{"compound": "amorphous Ga-Zn-O with Ga:Zn = 2:1", "system": "Zn atom (neighbours O at 1.91, 1.95, 1.97 and 2.07 Å; nearest metal Ga at 2.98 Å; 3.6 Å from the defect) at an O vacancy holding one H (charge 0; as H on metal; the missing O was bonded to 2 Ga and 1 Zn; nearest metals Zn at 1.6 Å, Ga at 1.9 Å, Ga at 2.2 Å, Zn at 3.3 Å and Zn at 3.6 Å)", "method": "HSE06 on r²SCAN geometries", "remark": "a learned potential made the glass; this form is never the stable one in HSE06", "net s spin on the atom (in its PAW sphere) [electrons]": -0.002, "net p spin on the atom (in its PAW sphere) [electrons]": -0.002, "net d spin on the atom (in its PAW sphere) [electrons]": 0.002}
{"compound": "CH3I* → CH3* + I* on Ru(0001)", "method": "rev-vdW-DF2", "remark": "not checked against measurements", "reaction energy (each species adsorbed separately) [eV]": -1.96}
{"compound": "an isolated pair of neutral Ar and Tl atoms", "system": "lowest electronic state found, relative to the separate atoms", "method": "scalar-relativistic r²SCAN", "remark": "not checked against measurements", "interaction energy (0.3 Å apart) [eV]": 8448.3, "interaction energy (0.35 Å apart) [eV]": 5701.0, "interaction energy (0.4 Å apart) [eV]": 3959.0, "interaction energy (0.45 Å apart) [eV]": 2815.0, "interaction energy (0.5 Å apart) [eV]": 2053.7, "interaction energy (0.6 Å apart) [eV]": 1170.8}
{"compound": "alpha-quartz SiO2", "space_group": "P3_221", "system": "O–P complex (O_i–P_Si), charge state +1, C1 symmetry", "method": "r²SCAN", "mean distance from P to 4 O neighbours (for the defect's P) [Å]": 1.536, "bond length O-O (at the defect) [Å]": 1.466, "net spin moment [μB]": 0}
{"compound": "gaseous Hf(OMe)4(PH3)", "system": "name: tetramethoxo(phosphine)hafnium", "method": "ωB97M-V without VV10//ωB97X-D3(BJ)", "remark": "not checked against measurements", "mean static electronic polarizability [Å³]": 20.9}
{"compound": "Al(N(CH3)2)Cl* → AlCl* + N(CH3)2* on the Al-terminated Al3Ti(110) surface", "method": "rev-vdW-DF2", "remark": "this method missed its lab check", "activation barrier from the adsorbed reactant [eV]": 0.97}
{"compound": "Si–N bond cleavage in the silicon oxynitride cluster model Si(OSiH3)3-NHSiH3 by HF in aqueous solution", "system": "3 additional explicit water molecules, 1 M etchant, associative mechanism", "method": "ωB97M-V/C-PCM//B3LYP-D4", "remark": "this method missed its lab check", "Gibbs energy of the product complex relative to the separated reactants (25 °C) [kJ/mol]": -10.3}
{"compound": "gas-phase dissociation Ta(NtBu)(OH)3 → Ta(NtBu)(OH)2 + OH", "method": "B2GP-PLYP-D3(BJ)//ωB97X-D3(BJ)", "remark": "not checked against measurements", "bond dissociation energy at 0 K [eV]": 5.46}
{"compound": "m-ZrO2", "system": "Sn-on-Zr substitution (Sn_Zr), charge +1, spin 1/2, about C1 symmetry, nucleus: O with 1 Sn at 2.17 Å and 2 Zr at 2.22 to 2.27 Å, with the most spin", "method": "r²SCAN on HSE06 geometries", "quadrupole coupling eQVzz/h of ¹⁷O [MHz]": -10.0, "net spin on the atom (in its Voronoi cell) [electrons]": 0.652}
{"compound": "GaN", "system": "Ti interstitial (Ti_i), charge +3, spin 1/2, about Cs symmetry, nucleus: N with 1 Ti at 1.83 Å and 3 Ga at 1.98 to 2.05 Å, 1.83 Å from the atom with the most spin", "method": "HSE", "isotropic ¹⁴N hyperfine coupling a [MHz]": -4.45, "axial ¹⁴N hyperfine coupling b (A∥ = a + 2b) [MHz]": 0.80, "quadrupole coupling eQVzz/h of ¹⁴N [MHz]": -1.89, "field-gradient asymmetry η": 0.56, "net spin on the atom (in its Voronoi cell) [electrons]": -0.029, "net s spin on the atom (in its PAW sphere) [electrons]": -0.002}
{"compound": "B2 CaCd", "space_group": "Pm-3m", "system": "crystal structure from r2SCAN", "method": "r²SCAN + Boltzmann transport with a constant relaxation time", "remark": "this method missed its lab check on Hall coefficients for a constant mean free path", "ordinary weak-field Hall coefficient at 295 K (negative if electron-like) [×10⁻¹⁰ m³/C]": -0.045}
{"compound": "In-Ga-Zn oxide (amorphous, 4:1:1 metal atomic ratio)", "system": "O atom (bonded to 3 In; 3.77 Å from the defect) at interstitial H (charge -1; as H on metal; nearest metals In at 1.9 Å, In at 2.1 Å, In at 2.9 Å, In at 3.0 Å and Zn at 3.4 Å)", "method": "LAK on r²SCAN geometries", "remark": "such values missed their lab check; a learned potential made the glass; usually not the lowest form at this charge", "quadrupole coupling C_Q of ¹⁷O [MHz]": 3.34}
{"compound": "In-Ga-Zn oxide (amorphous, 5:1:3 metal atomic ratio)", "system": "O atom (bonded to 2 In and 1 Ga; 3.41 Å from the defect) at interstitial H (charge +1; as a hydroxyl; nearest metals Zn at 2.2 Å, Ga at 2.4 Å, In at 2.5 Å, In at 2.8 Å and In at 2.9 Å)", "method": "r²SCAN", "remark": "not checked against measurements; a learned potential made the glass; without the cell's charged background, about 0.2 eV higher per unit of positive charge; with the core hole its sign may differ", "initial-state O 1s binding-energy shift (relative to its element's mean in the defect-free film) [eV]": 0.07, "initial-state O 1s binding-energy shift (relative to the same atom without the defect) [eV]": 0.09}
{"compound": "amorphous InGaZnO4 of low density (5.53 g/cm³)", "system": "O atom (bonded to 1 In, 1 Ga and 1 Zn; 3.56 Å from the defect) at interstitial H (charge +1; as a hydroxyl; nearest metals Ga at 2.4 Å, Ga at 2.5 Å, In at 2.7 Å, Ga at 2.8 Å and In at 3.5 Å)", "method": "r²SCAN", "remark": "not checked against measurements; a learned potential made the glass; without the cell's charged background, about 0.2 eV higher per unit of positive charge; with the core hole its sign may differ", "initial-state O 1s binding-energy shift (relative to its element's mean in the defect-free film) [eV]": 0.09, "initial-state O 1s binding-energy shift (relative to the same atom without the defect) [eV]": 0.13}
{"compound": "F-terminated m-HfO2(-111) (18.3 F nm⁻²)", "system": "reaction Hf(PMe3)* + 4 F* → Hf vacancy + HfF4(PMe3)(g) at a top Hf atom (originally bonded to already come out onto the surface, 6.3 Å from its site, and has 6 F), rebuilt surface geometry, in-plane cell area 1.31 nm²", "method": "rev-vdW-DF2//r²SCAN+rVV10", "remark": "not checked against measurements; a state may be metastable; the surface has many rebuilt forms, and lower ones may exist; the surface is metastable, as it has a lower form", "desorption energy of the etch product [eV]": 2.87}
{"compound": "gaseous Ir(cod)", "system": "name: (1,5-cyclooctadiene)iridium", "method": "ωB97M-V//ωB97X-D3(BJ)", "remark": "not checked against measurements", "vertical ionization energy [eV]": 5.90, "adiabatic ionization energy [eV]": 5.85, "vertical electron affinity [eV]": 0.28, "adiabatic electron affinity [eV]": 0.38, "anion vertical detachment energy [eV]": 0.41}
{"compound": "SiH3CH3* → CH3* + SiH3* on Si-terminated TaSi2(10-12)", "method": "r²SCAN+rVV10//rev-vdW-DF2", "remark": "the same calculation in rev-vdW-DF2 missed its lab check; only an estimate, as no saddle converged; a reactant or product has no intact minimum; further bonds break past the saddle", "energy of the transition state relative to the gas-phase reactant [eV]": 0.28}
{"compound": "In-Ga-Zn oxide (amorphous, 1:2:1 metal atomic ratio)", "system": "Zn atom (bonded to 5 O at 1.90 to 2.30 Å), sample 2, generated by quenching, no defect introduced", "method": "r²SCAN", "remark": "such values missed their lab check; a learned potential made the glass", "quadrupole coupling C_Q of ⁶⁷Zn [MHz]": -27.6, "field-gradient asymmetry η": 0.12}
{"compound": "gaseous Sc(SiH3)Cl2", "system": "name: dichloro(silyl)scandium", "method": "CCSD(T)//ωB97X-D3(BJ)", "remark": "not checked against measurements", "vertical ionization energy [eV]": 9.28, "adiabatic ionization energy (the cation is rearranged) [eV]": 8.20, "vertical electron affinity [eV]": 1.56, "adiabatic electron affinity [eV]": 1.83, "anion vertical detachment energy [eV]": 2.09}
{"compound": "the reaction Ti(N(CH3)2)(Cp)* → Ti(Cp)* + N(CH3)2* on Si-terminated C54-TiSi2(111)", "method": "RPBE//rev-vdW-DF2", "remark": "this method puts whole depositions too far uphill", "reaction energy (each species adsorbed separately) [eV]": -0.63}
{"compound": "gaseous Zn(OH)(hfac)", "system": "name: (hexafluoroacetylacetonato)(hydroxo)zinc", "method": "binary-encounter-Bethe (BEB) theory on Hartree-Fock orbitals with an ωB97M-V threshold", "remark": "not checked against measurements", "peak total electron-impact ionization cross section [Å²]": 18.5, "electron energy at the peak of the ionization cross section [eV]": 116}
{"compound": "zinc-blende InP", "space_group": "F-43m", "system": "Ru on In's site, charge +1, no free-carrier scattering, 1e20 defects/cm³", "method": "HSE06 (partly with r²SCAN force constants) + T-matrix and Boltzmann transport", "remark": "the same calculation in r2SCAN missed its lab check on dopants that give free carriers; the defect's scattering is probably a little low; from a small supercell, whose images affect the defect strongly", "mean phonon-defect scattering rate (0.5 THz) [ns⁻¹]": 0.0083, "mean phonon-defect scattering rate (1 THz) [ns⁻¹]": 0.31, "mean phonon-defect scattering rate (1.5 THz) [ns⁻¹]": 5.4, "mean phonon-defect scattering rate (2 THz) [ns⁻¹]": 31, "mean phonon-defect scattering rate (3 THz) [ns⁻¹]": 46}
{"compound": "intermediate in the aqueous cleavage of the Si-O bond of Si(CH(CH3)2)(OH)2-OSiH3 (a cluster model of a low-k film or a silane's monolayer) by water", "system": "3 further explicit waters, in pure water, associative path; at this point: adduct", "method": "ωB97M-V/SMD//B3LYP-D4", "Si-O Wiberg bond order (bond to the leaving group)": 0.54, "intrinsic atomic orbital charge on the central Si [e]": 1.74, "intrinsic atomic orbital charge on the leaving O [e]": -1.04}
{"compound": "3C-SiC", "space_group": "F-43m", "system": "O on C's site next to a vacancy of Si, 3C polytype, charge +1, spin 3/2, about C3v symmetry, nucleus: Si with 4 C at 1.88 to 1.89 Å, 4.61 Å from the atom with the most spin, mean of 6 alike", "method": "r²SCAN on HSE06 geometries", "remark": "a state with opposed spins is lower; not HSE06's ground state; the isotropic part lacks core polarization", "isotropic ²⁹Si hyperfine coupling a [MHz]": -2.45, "axial ²⁹Si hyperfine coupling b (A∥ = a + 2b) [MHz]": -0.47}
{"compound": "Si", "system": "C interstitial (C_i), charge +1, spin 1/2, about C2v symmetry, nucleus: Si with 4 Si at 2.35 to 2.36 Å, 7.02 Å from the atom with the most spin, mean of 4 alike", "method": "HSE", "remark": "the isotropic part lacks core polarization", "principal ²⁹Si hyperfine value (smallest in size) [MHz]": -2.77, "principal ²⁹Si hyperfine value (middle in size) [MHz]": -2.95, "principal ²⁹Si hyperfine value (largest in size) [MHz]": -4.77}
{"compound": "gas-phase DEA channel SiCl(NH2) + e⁻ → SiCl⁻ + NH2", "method": "r²SCAN-D4//ωB97X-D3(BJ)", "remark": "not checked against measurements", "thermochemical threshold energy at 0 K [eV]": 2.95}
{"compound": "gaseous GaMe2(OCH2CF3)", "system": "name: dimethyl(2,2,2-trifluoroethoxo)gallium", "method": "B2GP-PLYP-D3(BJ)//ωB97X-D3(BJ)", "remark": "not checked against measurements", "vertical ionization energy [eV]": 10.03, "adiabatic ionization energy [eV]": 9.04, "adiabatic electron affinity [eV]": 0.29, "anion vertical detachment energy [eV]": 1.38}
{"compound": "the gas-phase ion-pair formation e⁻ + Mg(iPr)Cl → Mg(iPr)⁺ + Cl⁻ + e⁻", "method": "ωB97M-V//ωB97X-D3(BJ)", "remark": "not checked against measurements", "thermochemical threshold energy at 0 K [eV]": 7.57}
{"compound": "gas-phase dissociative electron attachment e⁻ + CuCp → Cu + Cp⁻", "method": "PBE0-D3(BJ)//ωB97X-D3(BJ)", "remark": "not checked against measurements", "thermochemical threshold energy at 0 K [eV]": 0.41}
{"compound": "VOF⁺ formation from gas-phase VO2F (e⁻ + VO2F → VOF⁺ + O + 2e⁻)", "method": "ωB97M-V//ωB97X-D3(BJ)", "remark": "not checked against measurements; unsure, as CCSD(T) disagrees", "thermochemical threshold energy at 0 K [eV]": 13.97}
{"compound": "self-trapped holes (a peroxide at charge +2) in amorphous In-Ga oxide (In:Ga = 3:1)", "system": "on atoms within a few Å of an O site at the top of the valence band, originally bonded to In at 2.03 Å, In at 2.05 Å, In at 2.21 Å, Fermi level at the conduction band minimum, against the perfect film", "method": "r²SCAN", "remark": "a learned potential made the glass; not checked against measurements, and a related check on crystals missed; a single hole may be bound too weakly; one site in one model; a lower form of another sort isn't counted", "formation energy (charge +1) [eV]": 1.27}
{"compound": "neutral K atom interacting with a neutral Br atom in vacuum", "system": "lowest state found, referenced to the free atoms", "method": "scalar-relativistic LDA", "remark": "not checked against measurements", "interaction energy (0.2 Å apart) [eV]": 12055.6, "interaction energy (0.25 Å apart) [eV]": 7356.6, "interaction energy (0.3 Å apart) [eV]": 4786.2, "interaction energy (0.35 Å apart) [eV]": 3298.4, "interaction energy (0.4 Å apart) [eV]": 2375.8, "interaction energy (0.45 Å apart) [eV]": 1717.1}